r2SCAN+rVV10 predicts that a freestanding HfO2 membrane with (101) faces and 6 cation layers, derived from the tetragonal P42/nmc polymorph (indexed on a 3.6 × 3.6 × 5.2 Å cell, bare, doped with 1 Ta for Hf and 1 N for O per 45 Å² cell, dopants in the second cation layer) (remark: not checked against measurements; includes the doped film's leaving its phase) has a mean effective coordination number (ECoN) of Ta of 6.3, an average Ta bond length of 2.044 Å, a ⟨q_Bader⟩ of Ta of 2.92 e, a mean number of cations bound to N of 4, an average N bond length of 2.120 Å and a ⟨q_Bader⟩ of N of -1.62 e.